DFT results

α-PbO2-type TiO2 with 3 P for Ti and 1 Li for Ti in 16 formula units, lowest arrangement found, stress-free, space group P1 by r²SCAN+rVV10 (remark: not checked against measurements; the α-PbO2-type cell is partly reconstructed; the α-PbO2-type cell's phonons weren't tested) → shortest cell length 4.560 Å, second-longest lattice constant 4.756 Å, longest lattice parameter 5.695 Å, cell volume divided by the number of formula units 30.77 Å^3, maximum displacement from an ideal lattice site 0.72 Å
V-substituted anatase TiO2 with 4 of the Ti atoms replaced and 1 removed in every 16 formula units, lowest-energy configuration found, zero stress, space group C2 by r²SCAN+rVV10 (remark: not checked against measurements) → shortest cell length 3.768 Å, second-longest lattice constant 3.768 Å, longest lattice parameter 9.365 Å, cell volume divided by the number of formula units 33.24 Å^3, maximum displacement from an ideal lattice site 0.38 Å
Zn/Sb co-substituted anatase TiO2 with 2 Zn and 4 Sb on the Ti sublattice per 12 f.u., lowest arrangement found, stress-free, space group Cc by r²SCAN+rVV10 (remark: not checked against measurements) → shortest cell length 3.841 Å, second-longest lattice constant 3.850 Å, longest lattice parameter 9.780 Å, cell volume divided by the number of formula units 36.16 Å^3, maximum displacement from an ideal lattice site 0.13 Å
wurtzite MgO with 4 Zn for Mg in 16 formula units, one quasi-random cell, stress-free, space group P1 by r²SCAN+rVV10 (remark: not checked against measurements; the wurtzite cell's phonons weren't tested) → shortest cell length 3.463 Å, second-longest lattice constant 3.466 Å, longest lattice parameter 4.218 Å, cell volume divided by the number of formula units 21.93 Å^3, maximum displacement from an ideal lattice site 0.49 Å
(La, V) co-doped TiO2 in the α-PbO2 structure (1 La and 1 V on Ti sites per 16 f.u.), lowest-energy configuration found, zero stress, space group P1 by r²SCAN+rVV10 (remark: not checked against measurements; the α-PbO2-type cell is partly reconstructed; the α-PbO2-type cell's phonons weren't tested) → shortest cell length 4.605 Å, second-longest lattice constant 4.942 Å, longest lattice parameter 5.538 Å, cell volume divided by the number of formula units 31.50 Å^3, maximum displacement from an ideal lattice site 0.56 Å
α-PbO2-structured TiO2 with 1 Ti replaced by Sc and 1 O replaced by Cl in a cell of 16 formula units, lowest-energy configuration found, zero stress, space group P1 by r²SCAN+rVV10 (remark: not checked against measurements; the α-PbO2-type cell's phonons weren't tested) → shortest cell length 4.598 Å, second-longest lattice constant 4.932 Å, longest lattice parameter 5.553 Å, cell volume divided by the number of formula units 31.47 Å^3, maximum displacement from an ideal lattice site 0.40 Å